Relaxed structures from a DFT study of Na on Zn's site at the threading edge (a-type) dislocation in ZnO (P63mc)

They can include metastable forms and reference structures, such as a clean host or a free molecule. Learned potentials proposed many of the starting structures, and made any amorphous part.

The defect in the dipole's cell (NaO340Zn339, charge -1), relaxed in r2SCAN:
680
Lattice="27.3351 0 0 1.646 28.0585 -0.0001 0 0 10.4225" pbc="T T T"
Zn 9.039 9.121 0.016
Zn 10.685 11.905 -0.001
Zn 7.649 12.097 0.006
Zn 6.076 14.925 0.001
Zn 9.197 14.893 0.004
Zn 10.765 17.692 0.002
Zn 7.637 17.762 0.004
Zn 9.253 20.548 0.001
Zn 21.203 19.683 0.216
O 6.153 9.291 1.936
O 4.543 12.029 1.948
O 21.284 14.11 1.933
O 18.243 14.225 1.949
O 24.324 14.273 1.929
O 27.315 14.562 1.945
O 19.777 17.017 1.91
O 16.826 17.305 1.943
O 25.717 17.38 1.909
O 1.401 17.6 1.948
O 18.505 20.138 1.903
O 15.522 20.344 1.942
O 27.037 20.377 1.925
O 24.839 22.94 1.948
O 16.282 0.242 1.982
O 19.661 0.182 1.981
O 23.053 0.223 1.98
O 12.867 0.407 1.985
O 26.497 0.364 1.981
O 2.614 0.542 1.986
O 9.437 0.609 1.992
O 6.039 0.659 1.993
O 17.982 2.916 1.983
O 21.353 2.899 1.981
O 14.599 3.015 1.985
O 24.746 2.964 1.981
O 0.845 3.111 1.984
O 11.179 3.206 1.992
O 4.301 3.323 1.994
O 7.734 3.442 2.007
O 19.682 5.634 1.979
O 23.018 5.649 1.977
O 16.348 5.695 1.981
O 26.379 5.743 1.977
O 12.989 5.835 1.985
O 2.451 5.928 1.979
O 9.562 6.096 1.997
O 5.929 6.257 2.003
O 21.323 8.437 1.968
O 18.136 8.473 1.972
O 24.507 8.507 1.966
O 14.993 8.611 1.973
O 27.639 8.676 1.964
O 11.937 8.814 1.97
O 3.321 8.923 1.953
O 9.069 9.168 1.96
O 19.748 11.284 1.96
O 22.853 11.309 1.955
O 16.673 11.423 1.963
O 25.919 11.48 1.955
O 13.654 11.647 1.965
O 1.587 11.739 1.953
O 10.7 11.927 1.961
O 7.654 12.111 1.96
O 15.245 14.48 1.956
O 12.255 14.724 1.962
O 2.981 14.806 1.952
O 6.077 14.93 1.962
O 9.204 14.9 1.965
O 22.749 17.053 1.967
O 13.827 17.538 1.957
O 4.497 17.73 1.96
O 10.767 17.695 1.966
O 7.64 17.761 1.967
O 24.008 20.22 1.96
O 2.845 20.493 1.954
O 9.25 20.542 1.968
O 12.424 20.468 1.961
O 6.043 20.55 1.966
O 21.334 22.761 1.955
O 17.838 22.877 1.956
O 14.391 23.101 1.964
O 28.273 23.12 1.961
O 4.32 23.24 1.97
O 11.019 23.232 1.973
O 7.672 23.278 1.975
O 19.62 25.528 1.975
O 23.004 25.533 1.977
O 16.204 25.675 1.975
O 26.457 25.686 1.974
O 2.569 25.855 1.976
O 12.772 25.875 1.98
O 5.986 25.97 1.982
O 9.375 25.978 1.984
O 21.193 20.048 2.059
Zn 19.599 21.76 2.518
Zn 23.115 21.92 2.526
Zn 16.082 22.149 2.549
Zn 16.27 2.119 2.6
Zn 19.663 2.055 2.6
Zn 23.062 2.099 2.6
Zn 26.494 2.243 2.6
Zn 12.85 2.289 2.602
Zn 2.616 2.427 2.603
Zn 9.409 2.502 2.606
Zn 6.04 2.55 2.607
Zn 18.003 4.786 2.605
Zn 21.354 4.77 2.604
Zn 24.717 4.837 2.602
Zn 14.642 4.886 2.605
Zn 0.783 4.984 2.601
Zn 11.231 5.079 2.608
Zn 4.242 5.198 2.611
Zn 7.73 5.343 2.614
Zn 19.721 7.499 2.608
Zn 22.935 7.515 2.605
Zn 16.525 7.554 2.61
Zn 26.124 7.598 2.604
Zn 1.903 7.736 2.602
Zn 13.396 7.668 2.61
Zn 10.363 7.837 2.612
Zn 4.883 7.942 2.604
Zn 18.17 10.331 2.607
Zn 21.31 10.297 2.603
Zn 24.441 10.366 2.6
Zn 15.089 10.468 2.608
Zn 27.511 10.533 2.598
Zn 12.072 10.67 2.603
Zn 3.173 10.772 2.591
Zn 9.12 11.007 2.619
Zn 6.115 11.112 2.608
Zn 19.734 13.135 2.596
Zn 22.858 13.163 2.591
Zn 16.661 13.277 2.597
Zn 25.914 13.34 2.584
Zn 13.662 13.507 2.597
Zn 1.566 13.598 2.587
Zn 10.671 13.774 2.608
Zn 4.563 13.87 2.603
Zn 7.63 13.949 2.615
Zn 21.274 15.948 2.568
Zn 18.211 16.071 2.583
Zn 24.354 16.125 2.558
Zn 15.246 16.34 2.59
Zn 27.295 16.426 2.578
Zn 12.247 16.579 2.602
Zn 2.984 16.659 2.595
Zn 6.074 16.78 2.608
Zn 9.184 16.75 2.61
Zn 19.785 18.818 2.609
Zn 22.696 18.901 2.57
Zn 16.951 19.167 2.564
Zn 25.582 19.232 2.558
Zn 13.942 19.398 2.59
Zn 1.296 19.461 2.578
Zn 4.452 19.589 2.595
Zn 7.643 19.621 2.602
Zn 10.821 19.554 2.6
Zn 26.58 22.196 2.55
Zn 2.647 22.35 2.578
Zn 12.685 22.32 2.58
Zn 6.001 22.415 2.592
Zn 9.337 22.406 2.593
Zn 21.31 24.627 2.57
Zn 17.886 24.737 2.573
Zn 24.762 24.794 2.576
Zn 14.447 24.969 2.585
Zn 28.214 24.986 2.584
Zn 4.3 25.111 2.593
Zn 7.681 25.149 2.599
Zn 11.052 25.102 2.596
Zn 19.605 27.405 2.592
Zn 23.01 27.41 2.592
Zn 16.187 27.555 2.593
Zn 26.451 27.56 2.594
Zn 2.571 27.733 2.597
Zn 12.756 27.757 2.598
Zn 5.995 27.851 2.602
Zn 9.373 27.857 2.605
Zn 7.568 8.323 2.773
O 25.934 13.316 4.548
O 21.263 15.914 4.512
O 18.191 16.044 4.541
O 24.383 16.087 4.51
O 27.314 16.407 4.548
O 19.801 18.778 4.544
O 22.722 18.84 4.527
O 16.965 19.159 4.531
O 25.591 19.213 4.523
O 23.151 21.96 4.548
O 16.269 2.139 4.59
O 19.663 2.077 4.588
O 23.063 2.123 4.587
O 12.848 2.311 4.594
O 26.495 2.269 4.587
O 2.618 2.448 4.594
O 9.412 2.507 4.601
O 6.039 2.554 4.601
O 18.003 4.801 4.586
O 21.352 4.785 4.584
O 14.642 4.902 4.588
O 24.716 4.854 4.583
O 0.782 5.002 4.585
O 11.231 5.094 4.597
O 4.25 5.215 4.598
O 7.745 5.307 4.613
O 19.719 7.502 4.575
O 22.932 7.518 4.572
O 16.524 7.555 4.576
O 26.12 7.599 4.568
O 1.895 7.734 4.563
O 13.394 7.669 4.574
O 10.358 7.836 4.572
O 4.858 7.934 4.554
O 7.541 8.033 4.622
O 18.161 10.322 4.57
O 21.307 10.289 4.566
O 24.445 10.355 4.563
O 15.077 10.457 4.572
O 27.519 10.519 4.562
O 12.06 10.662 4.571
O 3.179 10.771 4.557
O 9.095 10.951 4.571
O 6.13 11.071 4.554
O 19.723 13.117 4.555
O 22.863 13.144 4.551
O 16.642 13.259 4.56
O 13.646 13.494 4.567
O 1.584 13.584 4.556
O 10.652 13.748 4.571
O 4.58 13.85 4.56
O 7.628 13.924 4.569
O 15.239 16.328 4.558
O 2.999 16.645 4.561
O 12.236 16.562 4.57
O 9.179 16.735 4.574
O 6.08 16.768 4.57
O 13.942 19.383 4.563
O 1.307 19.45 4.552
O 10.82 19.545 4.573
O 4.458 19.584 4.569
O 7.645 19.616 4.575
O 19.498 21.857 4.566
O 16.045 22.157 4.563
O 26.603 22.209 4.557
O 12.671 22.324 4.575
O 2.657 22.359 4.571
O 6.004 22.423 4.579
O 9.334 22.411 4.58
O 21.31 24.629 4.579
O 17.874 24.779 4.576
O 24.767 24.827 4.572
O 14.439 24.991 4.58
O 28.219 25.013 4.577
O 4.302 25.131 4.583
O 11.048 25.119 4.585
O 7.68 25.165 4.586
O 19.605 27.426 4.588
O 23.01 27.432 4.586
O 16.181 27.582 4.587
O 26.454 27.591 4.584
O 2.573 27.76 4.587
O 12.753 27.776 4.591
O 5.995 27.868 4.592
O 9.371 27.873 4.594
Zn 16.285 0.249 5.201
Zn 19.662 0.189 5.203
Zn 23.05 0.233 5.2
Zn 12.869 0.42 5.203
Zn 26.493 0.384 5.201
Zn 2.612 0.562 5.205
Zn 9.439 0.615 5.206
Zn 6.036 0.666 5.207
Zn 17.982 2.925 5.205
Zn 21.353 2.91 5.205
Zn 14.6 3.026 5.204
Zn 24.745 2.978 5.201
Zn 0.846 3.131 5.201
Zn 11.178 3.218 5.203
Zn 4.306 3.346 5.201
Zn 7.733 3.424 5.205
Zn 19.682 5.638 5.204
Zn 16.346 5.697 5.201
Zn 23.02 5.655 5.2
Zn 26.385 5.748 5.191
Zn 12.98 5.837 5.191
Zn 2.474 5.936 5.173
Zn 9.535 6.106 5.172
Zn 5.992 6.321 5.15
Zn 21.323 8.435 5.207
Zn 18.137 8.468 5.208
Zn 24.505 8.502 5.203
Zn 14.996 8.601 5.209
Zn 27.631 8.666 5.2
Zn 11.941 8.807 5.208
Zn 3.299 8.924 5.197
Zn 9.039 9.122 5.227
Zn 6.139 9.263 5.206
Zn 19.747 11.277 5.207
Zn 22.856 11.303 5.203
Zn 16.669 11.414 5.208
Zn 25.922 11.473 5.198
Zn 13.651 11.64 5.205
Zn 1.582 11.734 5.196
Zn 10.686 11.905 5.21
Zn 4.545 12.017 5.201
Zn 7.649 12.097 5.217
Zn 21.289 14.103 5.205
Zn 18.235 14.21 5.198
Zn 24.338 14.266 5.198
Zn 15.239 14.477 5.196
Zn 27.318 14.556 5.185
Zn 12.245 14.712 5.207
Zn 2.984 14.8 5.199
Zn 6.075 14.925 5.212
Zn 9.198 14.893 5.215
Zn 19.781 16.956 5.209
Zn 22.773 16.989 5.162
Zn 16.835 17.316 5.178
Zn 25.705 17.373 5.187
Zn 13.83 17.531 5.203
Zn 1.396 17.598 5.192
Zn 4.494 17.73 5.209
Zn 10.767 17.692 5.213
Zn 7.638 17.762 5.215
Zn 18.546 20.143 5.199
Zn 24 20.203 5.16
Zn 15.551 20.337 5.193
Zn 27.017 20.373 5.19
Zn 2.832 20.497 5.201
Zn 9.255 20.547 5.211
Zn 12.438 20.469 5.204
Zn 6.039 20.557 5.209
Zn 21.331 22.71 5.193
Zn 17.844 22.891 5.189
Zn 24.82 22.941 5.198
Zn 14.403 23.11 5.195
Zn 28.257 23.132 5.19
Zn 11.026 23.244 5.203
Zn 4.312 23.254 5.201
Zn 7.671 23.291 5.206
Zn 19.628 25.519 5.192
Zn 22.997 25.525 5.19
Zn 16.209 25.685 5.196
Zn 26.446 25.698 5.195
Zn 2.562 25.874 5.201
Zn 12.777 25.886 5.202
Zn 5.982 25.985 5.205
Zn 9.376 25.99 5.206
Zn 21.27 19.699 5.388
O 6.154 9.291 7.147
O 22.746 16.874 7.058
O 16.811 17.288 7.144
O 18.426 20.124 7.138
O 24.077 20.328 7.065
O 27.056 20.381 7.148
O 16.28 0.246 7.192
O 19.658 0.192 7.192
O 23.058 0.235 7.191
O 12.867 0.406 7.197
O 26.502 0.372 7.191
O 2.616 0.544 7.197
O 9.438 0.608 7.204
O 6.04 0.659 7.204
O 17.979 2.919 7.193
O 21.353 2.903 7.192
O 14.598 3.016 7.196
O 24.749 2.968 7.192
O 0.848 3.114 7.195
O 11.178 3.206 7.203
O 4.302 3.324 7.205
O 7.735 3.442 7.218
O 19.681 5.633 7.19
O 23.019 5.649 7.188
O 16.346 5.694 7.192
O 26.381 5.743 7.188
O 12.988 5.835 7.196
O 2.453 5.927 7.19
O 9.561 6.095 7.208
O 5.931 6.257 7.214
O 21.322 8.434 7.18
O 18.133 8.468 7.182
O 24.508 8.503 7.177
O 14.992 8.61 7.183
O 27.642 8.672 7.174
O 11.936 8.813 7.181
O 3.322 8.923 7.164
O 9.069 9.167 7.172
O 19.741 11.27 7.169
O 22.854 11.298 7.165
O 16.671 11.421 7.175
O 25.927 11.468 7.165
O 13.652 11.644 7.176
O 1.589 11.739 7.165
O 10.699 11.925 7.172
O 4.544 12.029 7.158
O 7.654 12.111 7.17
O 21.265 14.077 7.155
O 18.236 14.224 7.158
O 24.347 14.24 7.153
O 15.237 14.473 7.165
O 27.321 14.565 7.155
O 12.252 14.723 7.173
O 2.986 14.805 7.162
O 6.078 14.929 7.173
O 9.203 14.9 7.176
O 19.781 17.019 7.156
O 25.705 17.396 7.153
O 13.82 17.536 7.169
O 1.402 17.598 7.157
O 4.497 17.729 7.172
O 10.764 17.695 7.177
O 7.638 17.762 7.178
O 21.075 20.205 7.158
O 15.5 20.34 7.153
O 2.848 20.491 7.166
O 9.247 20.543 7.178
O 12.414 20.47 7.169
O 6.043 20.551 7.177
O 21.391 22.826 7.178
O 17.852 22.873 7.172
O 24.863 22.994 7.174
O 14.398 23.098 7.18
O 28.278 23.125 7.171
O 4.321 23.24 7.182
O 11.021 23.232 7.185
O 7.673 23.279 7.187
O 19.622 25.54 7.186
O 23.014 25.567 7.183
O 16.209 25.674 7.188
O 26.468 25.706 7.182
O 2.572 25.858 7.188
O 12.774 25.874 7.192
O 5.986 25.971 7.193
O 9.376 25.978 7.195
Zn 25.537 19.28 7.75
Zn 19.667 21.715 7.693
Zn 23.128 21.903 7.717
Zn 16.268 2.122 7.812
Zn 19.662 2.063 7.812
Zn 23.064 2.109 7.811
Zn 26.497 2.248 7.812
Zn 12.849 2.289 7.814
Zn 2.617 2.428 7.814
Zn 9.409 2.501 7.817
Zn 6.041 2.55 7.819
Zn 18.002 4.788 7.816
Zn 21.353 4.772 7.815
Zn 24.719 4.84 7.813
Zn 14.64 4.886 7.817
Zn 0.785 4.985 7.813
Zn 11.23 5.078 7.819
Zn 4.243 5.198 7.822
Zn 7.73 5.343 7.825
Zn 19.72 7.499 7.819
Zn 22.935 7.515 7.816
Zn 16.523 7.552 7.822
Zn 26.126 7.598 7.815
Zn 1.906 7.735 7.813
Zn 13.395 7.668 7.822
Zn 10.362 7.836 7.824
Zn 4.883 7.942 7.815
Zn 18.163 10.323 7.819
Zn 21.309 10.294 7.814
Zn 24.444 10.363 7.811
Zn 15.086 10.466 7.819
Zn 27.518 10.527 7.809
Zn 12.07 10.668 7.815
Zn 3.175 10.772 7.803
Zn 9.119 11.005 7.83
Zn 6.116 11.111 7.819
Zn 19.714 13.118 7.809
Zn 22.859 13.156 7.793
Zn 16.655 13.276 7.808
Zn 25.935 13.325 7.799
Zn 13.656 13.503 7.809
Zn 1.571 13.6 7.798
Zn 10.669 13.772 7.819
Zn 4.566 13.869 7.814
Zn 7.63 13.948 7.826
Zn 21.284 15.925 7.795
Zn 18.204 16.07 7.793
Zn 24.333 16.113 7.775
Zn 15.234 16.33 7.8
Zn 27.288 16.431 7.786
Zn 12.24 16.577 7.813
Zn 2.983 16.657 7.806
Zn 9.181 16.749 7.821
Zn 6.073 16.779 7.819
Zn 19.802 18.858 7.758
Na 22.677 18.872 7.828
Zn 16.908 19.137 7.791
Zn 13.924 19.396 7.802
Zn 1.301 19.455 7.793
Zn 4.454 19.589 7.806
Zn 7.642 19.621 7.813
Zn 10.815 19.554 7.811
Zn 16.099 22.135 7.754
Zn 26.576 22.2 7.752
Zn 2.646 22.349 7.788
Zn 12.688 22.319 7.789
Zn 6.001 22.416 7.803
Zn 9.338 22.406 7.804
Zn 17.895 24.731 7.782
Zn 21.325 24.667 7.791
Zn 24.766 24.832 7.792
Zn 14.452 24.966 7.795
Zn 28.215 24.99 7.794
Zn 4.3 25.111 7.804
Zn 7.681 25.149 7.81
Zn 11.053 25.103 7.807
Zn 19.603 27.414 7.802
Zn 23.012 27.434 7.804
Zn 16.188 27.553 7.804
Zn 26.456 27.574 7.805
Zn 2.572 27.736 7.808
Zn 12.757 27.756 7.809
Zn 5.996 27.851 7.813
Zn 9.373 27.857 7.816
Zn 7.568 8.32 7.984
O 24.361 16.092 9.744
O 19.791 18.792 9.707
O 25.576 19.242 9.729
O 16.268 2.14 9.801
O 19.662 2.078 9.8
O 23.063 2.125 9.799
O 12.848 2.31 9.805
O 26.496 2.271 9.799
O 2.619 2.449 9.806
O 9.413 2.507 9.813
O 6.039 2.554 9.813
O 18.002 4.801 9.797
O 21.352 4.785 9.795
O 14.642 4.902 9.8
O 24.716 4.854 9.794
O 0.783 5.002 9.796
O 11.23 5.093 9.808
O 4.251 5.215 9.809
O 7.745 5.307 9.824
O 19.718 7.502 9.787
O 22.932 7.517 9.784
O 16.523 7.555 9.788
O 26.121 7.599 9.78
O 1.896 7.734 9.774
O 13.393 7.669 9.786
O 10.358 7.835 9.783
O 4.858 7.934 9.765
O 7.541 8.033 9.833
O 18.16 10.32 9.782
O 21.306 10.287 9.778
O 24.446 10.353 9.775
O 15.076 10.456 9.783
O 27.52 10.518 9.774
O 12.059 10.661 9.783
O 3.179 10.771 9.768
O 9.095 10.95 9.782
O 6.13 11.071 9.766
O 19.717 13.114 9.77
O 22.863 13.136 9.757
O 16.64 13.258 9.772
O 25.94 13.313 9.764
O 13.643 13.492 9.779
O 1.585 13.586 9.768
O 10.651 13.747 9.782
O 4.58 13.85 9.772
O 7.627 13.923 9.78
O 21.282 15.921 9.757
O 18.184 16.04 9.751
O 15.233 16.324 9.77
O 27.311 16.409 9.756
O 2.998 16.644 9.773
O 12.233 16.561 9.782
O 9.177 16.735 9.785
O 6.079 16.767 9.782
O 16.947 19.149 9.76
O 1.31 19.447 9.769
O 13.934 19.382 9.776
O 10.817 19.545 9.785
O 4.459 19.584 9.781
O 7.645 19.616 9.787
O 19.512 21.848 9.768
O 23.164 21.953 9.775
O 16.049 22.155 9.772
O 26.611 22.218 9.766
O 12.671 22.324 9.786
O 2.659 22.359 9.782
O 6.005 22.423 9.79
O 9.334 22.411 9.792
O 21.313 24.633 9.803
O 17.875 24.777 9.788
O 24.769 24.84 9.792
O 14.44 24.992 9.791
O 28.222 25.017 9.788
O 4.303 25.131 9.794
O 11.048 25.12 9.796
O 7.681 25.166 9.797
O 19.604 27.427 9.8
O 23.01 27.436 9.801
O 16.182 27.582 9.799
O 26.455 27.595 9.797
O 2.575 27.763 9.799
O 12.753 27.776 9.803
O 5.996 27.869 9.803
O 9.371 27.873 9.806
O 22.721 18.845 9.955
Zn 16.284 0.249 10.413
Zn 19.66 0.191 10.415
Zn 23.051 0.236 10.412
Zn 12.869 0.419 10.414
Zn 26.496 0.387 10.414
Zn 2.614 0.563 10.416
Zn 9.439 0.615 10.418
Zn 6.037 0.666 10.419
Zn 17.981 2.926 10.418
Zn 21.352 2.91 10.417
Zn 14.6 3.026 10.416
Zn 24.745 2.979 10.414
Zn 0.848 3.132 10.413
Zn 11.178 3.218 10.415
Zn 4.306 3.346 10.412
Zn 7.733 3.424 10.417
Zn 19.682 5.638 10.415
Zn 16.345 5.697 10.413
Zn 23.02 5.654 10.412
Zn 26.386 5.748 10.403
Zn 12.979 5.836 10.402
Zn 2.474 5.936 10.386
Zn 9.535 6.106 10.384
Zn 5.992 6.321 10.362
Zn 21.322 8.433 10.418
Zn 18.136 8.466 10.421
Zn 24.505 8.5 10.414
Zn 14.995 8.601 10.42
Zn 27.632 8.665 10.413
Zn 11.941 8.806 10.42
Zn 3.3 8.924 10.408
Zn 6.14 9.263 10.417
Zn 19.746 11.274 10.421
Zn 22.857 11.298 10.414
Zn 16.668 11.413 10.419
Zn 25.924 11.469 10.411
Zn 13.65 11.638 10.418
Zn 1.583 11.736 10.406
Zn 4.545 12.017 10.413
Zn 21.288 14.092 10.402
Zn 18.232 14.209 10.412
Zn 24.338 14.258 10.39
Zn 15.236 14.473 10.409
Zn 27.319 14.561 10.397
Zn 12.243 14.712 10.419
Zn 2.985 14.799 10.411
Zn 19.772 16.974 10.38
Zn 22.774 17.004 10.421
Zn 16.828 17.305 10.4
Zn 25.702 17.393 10.359
Zn 13.827 17.531 10.414
Zn 1.394 17.595 10.406
Zn 4.493 17.73 10.419
Zn 18.531 20.147 10.367
Zn 23.988 20.206 10.408
Zn 15.538 20.342 10.402
Zn 27.021 20.38 10.382
Zn 2.835 20.498 10.411
Zn 12.432 20.471 10.418
Zn 6.039 20.558 10.421
Zn 21.332 22.705 10.374
Zn 17.852 22.887 10.387
Zn 24.827 22.949 10.38
Zn 14.405 23.11 10.4
Zn 28.262 23.136 10.4
Zn 11.026 23.244 10.413
Zn 4.313 23.255 10.412
Zn 7.672 23.292 10.417
Zn 19.626 25.521 10.403
Zn 22.998 25.531 10.406
Zn 16.21 25.684 10.405
Zn 26.453 25.703 10.408
Zn 2.565 25.876 10.411
Zn 12.777 25.886 10.412
Zn 5.983 25.986 10.416
Zn 9.377 25.99 10.417
